r2SCAN-D4//ωB97X-D3(BJ) gives gaseous Mo(Me-amd)⁻ (septet, anion of: (N,N'-dimethylacetamidinato)molybdenum) (remark: the triplet is spin-contaminated, so the true gap may differ much; a ground state's spin is unsure) an electronic energy of the triplet relative to the septet of 0.67 eV.
r2SCAN on r2SCAN+rVV10 geometries gives a C atom (in CH3; bonded to 3 H, and to 3 Ru of the surface; one of 2 alike) of reacted AlMe3 (split into CH3Al (on Ru) and 2 × CH3 (on Ru)) on clean (0001) surface of ruthenium (coverage = 0.99/nm2) (remark: other products may be lower) a ground-state q_Bader(C) of -0.46 e, a q_Bader(C) with the core hole (hole charge included) of -1.19 e and a ΔN_Bader of the adsorbate (core-hole state minus ground state, overestimates charge transfer) of 0.71.
r2SCAN+rVV10//rev-vdW-DF2 gives *TiNF3 → *TiNF2 + *F on the N/Ti-terminated TiN(100) facet (remark: the same calculation in rev-vdW-DF2 missed its lab check) an activation energy from the adsorbed reactant of 1.55 eV.
scalar-relativistic MP2 gives an isolated pair of neutral Kr atoms (lowest electronic state found, classical scattering by the repulsive part of the potential, by centre-of-mass energy) (remark: the same calculation in r2SCAN missed its lab check on noble gases' repulsion below 80 eV) a σm at 100 eV of 5.15 Å², a σm at 300 eV of 2.96 Å² and a σm at 1000 eV of 1.51 Å².
ωB97X-D3(BJ) gives gaseous GeH3(SiH3)⁻ (doublet, anion of: (silyl)germane) (remark: the ion is at best metastable) a Ge partial atomic charge (Hirshfeld) of -0.09 e, a minimum Hirshfeld atomic charge among terminal H atoms on the central Ge of -0.15 e, a highest Hirshfeld charge on a terminal H atom bonded to the central Ge of -0.13 e, a q_Hirshfeld(SiH3) of -0.50 e, a Hirshfeld spin population on the Ge atom of 0.33 and a lowest spin population from Hirshfeld analysis for a terminal hydrogen attached to the germanium centre of 0.01.
rev-vdW-DF2 predicts that the reaction MoO2(acac)2* + H* → MoO2(acac)* + Hacac* on Mo(110) (Hacac: acetylacetone (enol), acac: acetylacetonate) (remark: the saddle is only one stage's, and another may be higher; DFT didn't follow the whole path) has a Mo-O separation at the saddle point for the dissociating bond of 2.47 angstrom, an O-H separation at the saddle point for the nascent bond of 1.25 angstrom, an imaginary frequency of the transition state (magnitude, rigid slab) of 1367 cm^-1, a net atomic Bader charges summed over the adsorbate in the transition state of -3.03 e and a zero-point vibrational energy correction to the forward reaction barrier of -0.08 eV.
LAK on r2SCAN geometries gives an In atom (bonded to 6 O at 2.10 to 2.52 Å) in amorphous InGaZnO4 cooled from the melt at 270 K/ps (non-defective cell, melt-quench realization 5) (remark: such values missed their lab check, which had only other elements; a learned potential made the glass) a QCC C_Q for In-115 of 206 MHz.
r2SCAN molecular dynamics gives a knocked-on oxygen atom in Al2O3 (corundum, CN = 4 (Al), 190 atoms, 0 K, PKA direction [-0.77 -0.23 1 0.05], 53° off a PKA-to-ligand vector, impact parameter b = 0.6 Å to O 2.5 Å ahead) (remark: not checked against measurements) an excess energy of the relaxed damaged cell over the undamaged cell following a recoil of 24.8 eV of 11.45 eV.
r²SCAN predicts that O vacancy in the vicinity of the a-In3GaZn2O8/a-HfO2 interface (a-In3GaZn2O8 side, 1.7 Å from interface 1, local coordination 1 Ga + 2 In + 1 Zn, Fermi level at the valence band maximum of a-In3GaZn2O8, O2 molecule reference) (remark: one site in one model; a nearby site is lower; a lower state of another sort isn't counted; a lower structure may be missing; not checked against measurements) has a formation energy, charge state +2 of 2.29 eV.
optB88-vdW//r2SCAN+rVV10 gives the reaction [C6H6N]* + Hf(NO3)4 → NO3* + [C6H6N]Hf(NO3)3 at a full inhibitor layer of aniline (bound by aniline → C6H6N* + ½ H2; 5.4 per nm²), less one molecule per cell, on bare copper(111) (1.48 nm² surface unit cell) (remark: not checked against measurements; a surface atom is drawn up, over an unknown barrier) an E(adsorbed products) − E(separated reactants) of -0.15 eV and a reaction energy to the fully separated products, referenced to the separated reactants of 1.00 eV.
HSE06 gives interstitial Ru in YAG (Y3Al5O12) in Ia-3d (with the pure elements as reservoirs) (remark: a lower state may be missing; an unsure finite-size correction; a hybrid suits this metal reservoir poorly; not checked against measurements) an E_f(q = +5, EF = E_VBM) of -4.76 eV.
HISS predicts that N_O in amorphous In-Ga-Zn-O (In:Ga:Zn = 1:4:1) (O site, d(O–Ga) = 1.83, 1.87 Å and d(O–In) = 2.25 Å in the pristine structure, EF = E_CBM, chemical potentials from ½N2 and ½O2) (remark: a learned potential made the glass; not checked against measurements, and a related check on crystals missed; a single hole may be bound too weakly; one site in one model) has a formation energy of the defect in the 0 charge state of 4.67 eV.
ωB97X-D3(BJ) gives the gas-phase protolysis Ni(CH2CHCH2)Cp + HI → NiCpI + CH3CHCH2 a transition-state entropy relative to the separated reactants at 298 K and 1 bar for the triplet pathway of -98.7 J/(mol K) and a ΔZPE‡ relative to separated reactants (triplet path) of -4.5 kJ/mol.
r2SCAN with HSE06 band edges predicts that chlorine in an interstitial position in 4H-CSi (remark: a lower state may be missing; a charge may not be stable; the host's gap may be too narrow) has a (0/+1) CTL above the VBM of 2.79 eV, a (0/+1) CTL below the CBM of 0.34 eV, a (-1/0) CTL above the VBM of 2.99 eV and a (-1/0) CTL below the CBM of 0.15 eV.
rev-vdW-DF2 gives a cyclo[CH(SiCl2)CHCHCHCH] adsorbate on Ni-terminated Ni2Si(100) in the δ phase (setting with b < a < c) a longest intra-adsorbate C-C bond length of 1.52 angstrom.
rev-vdW-DF2 gives the reaction Ni(dmap)2* → Ni(dmap)* + dmap* on Ni(111) (dmap: 1-dimethylamino-2-propoxide) (remark: this method missed its lab check; DFT didn't follow the whole path) an activation energy from the adsorbed reactant of 0.83 eV and a saddle-point energy with respect to the gaseous reactant of -1.45 eV.
r2SCAN-D4//ωB97X-D3(BJ) gives the electron-attachment-induced cleavage of vapor-phase SF4Cl into neutral SF4 and the atomic chlorine anion (remark: not checked against measurements) an Eth (thermochemical, 0 K) of -2.98 eV.
transition-state theory on ωB97M-V//r2SCAN+rVV10 predicts that tricarbonyl(trimethylenemethane)ruthenium adsorbed on a full inhibitor layer of aniline (bound by aniline + OH* → C6H6N* + H2O; 4.2 per nm²), less one molecule per cell, on amorphous HfO2 with 6.7 OH per nm² (1.19 nm² cell, gas at 10 Pa) (remark: not checked against measurements; one patch of a glass that a learned potential made; with estimated vibrations) has a log10 θ_mol,eq (fractional, non-reactive) at 250 °C of -7.8.
ωB97M-V//ωB97X-D3(BJ) predicts that the gas-phase dissociative ionization e⁻ + CH3CCl3 → CCl3 + CH3⁺ + 2 e⁻ (parent molecule: 1,1,1-trichloroethane) has an Eth (thermochemical, 0 K) of 13.41 eV.
scalar-relativistic MP2 predicts that the He–Ni pair (neutral atoms, isolated) (lowest potential curve found, separated-atom asymptote set to zero) (remark: not checked against measurements) has a V(r = 1.4 Å) of 1.224 eV, a V(r = 1.5 Å) of 0.848 eV, a V(r = 1.6 Å) of 0.625 eV, a V(r = 2.4 Å) of 0.126 eV, a V(r = 2.6 Å) of 0.078 eV and a V(r = 2.8 Å) of 0.045 eV.
LAK predicts that rock-salt SY (r2SCAN-optimized geometry) has a ballistic conductance per unit area across the (001) plane of 0.707 ×10¹⁵ S/m², a ballistic conductance per unit area across the (110) plane of 0.760 ×10¹⁵ S/m² and a ballistic conductance per unit area across the (111) plane of 0.779 ×10¹⁵ S/m².
r²SCAN predicts that O-doped wurtzite Al0.83Sc0.17N with O on 6.25% of anion sites and charge-compensating vacancies on 2.08% of cation sites (fully relaxed, single Al39Sc8N45O3 SQS) has a static relative permittivity εr normal to c at constant strain of 8.44 and an ε∥(0) for E ∥ c at fixed strain of 12.16.
ωB97M-V//ωB97X-D3(BJ) gives the electron-attachment-induced cleavage of vapor-phase ReO2F2 into neutral ReO2F and the atomic fluorine anion (remark: not checked against measurements) an Eth (thermochemical, 0 K) of 0.85 eV.
PBEsol on HSE06 geometries predicts that Cu on Zr's site in monoclinic ZrO2 in P21/c (charge 0, spin 1/2, about C1 symmetry, nucleus: Zr with 7 O at 2.05 to 2.28 Å, 2.11 Å from the atom with the most spin) (remark: hardly checked against measurements for such a metal; the isotropic part is numerically unsure by about 3 MHz; the isotropic part lacks core polarization) has a ⁹¹Zr isotropic hyperfine coupling constant of 8.41 MHz.